First-principles data

With r2SCAN+rVV10, we obtain for Y₃Pd₂Al₇ (R3̄m) ([0001] axis strained uniaxially by +2%) a density of states within about 0.4 eV of the Fermi level of 0.440 states/eV per atom.

With PBEsol+SOC, we obtain for PuPb (Cmmm) a density of states within about 0.4 eV of the Fermi level of 2.335 states/eV per atom, a largest spin moment on one atom of 5.154 μB and a largest orbital moment on one atom, in size of 2.327 μB.

Calculations on La3Pd4Ga4 (Immm) with DFT-r2SCAN yield a density of states within about 0.4 eV of the Fermi level of 0.717 states/eV per atom.

Calculations on VSi₂C₃ (Cm) with MN15-L yield a density of states within about 0.4 eV of the Fermi level of 0.203 states/eV per atom, a spin polarisation near the Fermi level of 99.97 % and a largest spin moment on one atom of 1.046 μB.

With vdW-DF-C09, we obtain for Ni2In-type Mn₂Sn (NSP calculation) a density of states within about 0.4 eV of the Fermi level of 2.208 states/eV per atom.

With r2SCAN-L, we obtain for AuAgSn₄ (C2/m) (remark: doubtful) a density of states within about 0.4 eV of the Fermi level of 0.403 states/eV per atom.

With DFT-r2SCAN, we obtain for La₄Y₄SnGe₃N₂ (Amm2) a density of states within about 0.4 eV of the Fermi level of 0.594 states/eV per atom.

With GAM, we obtain for Ti2Pt2SiGe (P21/m) (at 8 GPa) (remark: doubtful: the average over energy may be far from the value at the Fermi level itself, and can even change the other way) a density of states within about 0.4 eV of the Fermi level of 0.439 states/eV per atom.

Calculations on SrCaRh₂In₈ (Pmm2) with DFT-PBEsol yield a density of states within about 0.4 eV of the Fermi level of 0.283 states/eV per atom.

Calculations on Fe2Mn (C2/m) (+3% uniaxial strain along [010], other dimensions held) with DFT-PBEsol yield a density of states within about 0.4 eV of the Fermi level of 1.193 states/eV per atom, a largest spin moment on one atom of 1.529 μB, an energy relative to the unstrained cell of 10.88 meV/atom and a uniaxial stress, positive in tension of 10.95 GPa.

Calculations on HfTi₂Si₃ (C2) with DFT-r2SCAN yield a density of states within about 0.4 eV of the Fermi level of 0.394 states/eV per atom.

With DFT-r2SCAN, we obtain for LaFeSe₃ (Pnma) (NSP calculation) a density of states within about 0.4 eV of the Fermi level of 1.044 states/eV per atom and an energy relative to the ferromagnetic start of 1156 meV per Fe atom.

With DFT-PBEsol, we obtain for ordered Sn₀.₅Ge₀.₅Pb₂ (P3m1) a density of states within about 0.4 eV of the Fermi level of 0.304 states/eV per atom.

Calculations on BaSrIrO₄ (I4mm) with DFT-PBEsol (remark: doubtful: the cells may be in different spin or electronic states, so their differences needn't come from the stated change) yield a density of states within about 0.4 eV of the Fermi level of 0.441 states/eV per atom.

Calculations on La2AsTe (Cmme) with DFT-HSE06 yield a density of states within about 0.4 eV of the Fermi level of 0.350 states/eV per atom.

Calculations on C₆H₁₀Te₆ (C2) (at 6 GPa) with optB86b-vdW yield a density of states within about 0.4 eV of the Fermi level of 0.168 states/eV per atom.

With DFT-PBEsol, we obtain for PtFe15 (Pm-3m) (-1% uniaxial strain along [001]) a density of states within about 0.4 eV of the Fermi level of 0.906 states/eV per atom, a spin polarisation near the Fermi level of 16.49 %, a largest spin moment on one atom of 2.354 μB, an energy relative to the unstrained cell of 0.720 meV/atom and a uniaxial stress, positive in tension of -1.882 GPa.

With DFT-PBEsol, we obtain for ordered Hf₀.₂₅Ti₀.₇₅Se₂ (C2/m) (at 0.5 GPa) a density of states within about 0.4 eV of the Fermi level of 0.301 states/eV per atom.

Calculations on Sr₇Bi₃O₂ (I4/mmm) with DFT-PBEsol yield a density of states within about 0.4 eV of the Fermi level of 0.412 states/eV per atom, a shear modulus (Hill average) of 19.34 GPa, a Young's modulus (Hill average) of 49.30 GPa, an elastic constant C11 of 72.56 GPa, an elastic constant C12 of 30.13 GPa and an elastic constant C13 of 28.94 GPa.

Calculations on SrMg₂Ir₄Si₄ (I4̄2m) with WC yield a density of states within about 0.4 eV of the Fermi level of 0.385 states/eV per atom.

With r2SCAN+D3(BJ), we obtain for ZnHg3P8 (C2/m) a density of states within about 0.4 eV of the Fermi level of 0.163 states/eV per atom.

Calculations on GaBi₅ (C2/c) (at 6 GPa) with DFT-PBEsol yield a density of states within about 0.4 eV of the Fermi level of 0.523 states/eV per atom.

Calculations on Hf₄Ta₄MnFe₇ (P4̄3m) with DFT-PBEsol yield a density of states within about 0.4 eV of the Fermi level of 0.692 states/eV per atom, a spin polarisation near the Fermi level of 44.77 %, a shear modulus (Hill average) of 76.30 GPa, a Young's modulus (Hill average) of 204.6 GPa, an elastic constant C11 of 347.9 GPa and an elastic constant C12 of 147.5 GPa.

Calculations on Ti17O47 (P2/m) with DFT-r2SCAN yield a density of states within about 0.4 eV of the Fermi level of 0.342 states/eV per atom, a spin polarisation near the Fermi level of -99.30 % and a largest spin moment on one atom of 0.905 μB.